RPBE ΔSCF on r2SCAN+rVV10 geometries run on (110) surface of molybdenum with a 2×1 superstructure of oxygen in threefold hollows at half-monolayer coverage, surface Mo atom (bonded to O and 10 Mo, and to C and Zn of the adsorbate; 1.0 Å below the adsorbate-free surface's top heavy atom) beside intact adsorbed ZnEt2, adsorption density 0.89 nm⁻² (remark: its lab check passed, but had no case like this; at best metastable, as a reacted form is lower) finished: Mo 3d5/2 BE (vs. E_F, one-point calibration to experiment) = 228.13 eV, Mo 3d5/2 relative binding energy (substrate line set to zero) = 0.24 eV